Simulation summary

According to r²SCAN, substitutional Pb on the Sn site in La-Al-Sn compound La9AlSn2 (P4/mmm, no. 123) (on 1 of 4 sublattice sites) has a substitutional energy of 0.25 eV.